DFT results

At the r²SCAN level, pyrochlore Ru₂Ca₂O₇ shows a Ru 4d electron count per atom (filled states) of 5.5, a mean energy of the filled ruthenium 4d states measured from the valence band edge of -4.74 eV, an O 2p electron count per atom (filled states) of 5.0 and a mean energy of the filled oxygen 2p states measured from the valence band edge of -3.28 eV.
At the r2SCAN+rVV10 level, ordered Sn₀.₈Ge₀.₂Se [I4, no. 79] shows a minimum Ge–Se interatomic distance of 2.58 angstrom and a minimum Sn–Se interatomic distance of 2.84 angstrom.
According to r2SCAN+U, Sr6YMn(BO3)6 [P-1] has an elastic constant C11 of 138 GPa, an elastic constant C12 of 61.4 GPa, an elastic constant C13 of 54.2 GPa, an elastic constant C22 of 138 GPa, an elastic constant C23 of 66.4 GPa and an elastic constant C33 of 154 GPa.
According to r²SCAN, ZnAu₆Pd [I4/mmm, no. 139] has a CIELAB lightness L* of 80, an a* (CIELAB colour) of 1, a b* value of 7 and a chroma (C*ab) of 7.
At the r2SCAN+rVV10 level, LiSrScCl6 [P-31c] shows an enthalpy of formation of -2.55 eV per atom.
According to r²SCAN, PdNiSb [P4/nmm, no. 129] has a Vzz(Ni) of 0.90 ×10²¹ V/m², an asymmetry parameter of the electric field gradient at Ni of 0.00, an absolute value of eQV_zz/h at the nickel nucleus of 3.54 MHz, a highest ν_NQR(Ni) of 1.77 MHz, a Vzz(Pd) of -2.01 ×10²¹ V/m² and an asymmetry parameter of the electric field gradient at Pd of 0.00.
At the r²SCAN level, Cu₄Sr₂GeSi₃ [P4̄m2, no. 115] shows a compression modulus of 87 GPa.
At the r2SCAN+U level, GaNiNa₂O₄ [P2/m, no. 10] shows a V/N of 10.1 Å3/atom.
At the r²SCAN level, Ga₂Sr₃Ge₄ [C2/m, no. 12] shows a Ga 4s electron count per atom (filled states) of 1.2, an occupied Ga 4s band center relative to the Fermi level of -6.69 eV, a Ga 4p electron count per atom (filled states) of 2.5, an occupied Ga 4p band center relative to the Fermi level of -2.94 eV, a Ge 4s electron count per atom (filled states) of 1.4 and an occupied Ge 4s band center relative to the Fermi level of -8.81 eV.
According to r²SCAN, AlGa₅In [P4/mmm, no. 123] has a Bader volume averaged over In sites of 25.4 Å^3, a Bader volume averaged over Ga sites of 19.6 Å^3 and a Bader volume averaged over Al sites of 13.2 Å^3.
According to r2SCAN+U, VSnSbO₆ [P3̄1c, no. 163] has a minimum Sb–O interatomic distance of 1.99 angstrom, a minimum V–O interatomic distance of 2.01 angstrom and a minimum Sn–O interatomic distance of 2.09 angstrom.
At the r²SCAN level, InZn₂Ba [R3m, no. 160] shows a CIELAB lightness L* of 71, an a* (CIELAB colour) of 14, a b* value of -7 and a chroma (C*ab) of 16.
At the r²SCAN level, NdSF [P4/nmm] shows an energy separation ΔE to the next valence band of 0.00 eV.
According to r2SCAN shifted to the HSE06 gap, EuLiF₃ [Pm3̄m, no. 221] has a lowest photon energy with direct absorption coefficient α_dir ≥ 10 μm⁻¹ of 4.89 eV, an α_dir(589 nm) of 0.00 per μm and a η_max of an ideal 0.5 μm thick solar cell (direct transitions only) of 1.1 %.
According to r2SCAN+rVV10, CuRb₄CsO₂Se [P4/mmm, no. 123] has an energy separation ΔE to the next valence band of 0.00 eV.
At the r²SCAN level, CsGdCdO3 [Cmcm] shows an electron effective mass along the c axis of 0.46 m_e, an electron effective mass along the b axis of 0.51 m_e and an electron effective mass along the a axis of 0.54 m_e.
According to r²SCAN, Ba3Te2O9 [R-3c] has an energy separation ΔE to the next valence band of 0.11 eV.
At the r²SCAN level, GdSiO₄H [P2₁/c, no. 14] shows a Si 3p electron count per atom (filled states) of 0.9, a mean energy of the filled silicon 3p states measured from the valence band edge of -4.00 eV, an O 2p electron count per atom (filled states) of 5.0 and a mean energy of the filled oxygen 2p states measured from the valence band edge of -2.57 eV.
At the r²SCAN level, AuPtBa₄ [P4/mmm, no. 123] shows a Ba 5p electron count per atom (filled states) of 6.0, an occupied Ba 5p band center relative to the Fermi level of -14.56 eV, a Pt 5d electron count per atom (filled states) of 9.5, an occupied Pt 5d band center relative to the Fermi level of -3.00 eV, an Au 5d electron count per atom (filled states) of 9.8 and an occupied Au 5d band center relative to the Fermi level of -4.88 eV.
According to r²SCAN, IrPtCuS₄ [Imma, no. 74] has a calculated direct band gap with SOC of 0.30 eV.
At the r2SCAN+rVV10 level, C14H16CdN2O6S [C2/c] shows an elastic constant C46 of -0.9 GPa.
According to r²SCAN, NbTa₁₁ [Cmmm, no. 65] has a calculated energy gap of 0.00 eV.
According to r²SCAN, IrSnS [P2₁/c, no. 14] has a Vzz(Sn) of -35.8 ×10²¹ V/m², an asymmetry parameter of the electric field gradient at Sn of 0.19, a Vzz(S) of 2.40 ×10²¹ V/m², an asymmetry parameter of the electric field gradient at S of 0.73, an absolute value of eQV_zz/h at the sulfur nucleus of 4.03 MHz and a highest ν_NQR(S) of 2.19 MHz.
At the r2SCAN+rVV10 level, patronite vanadium tetrasulphide [C2/c, no. 15] shows a compression modulus of 22 GPa.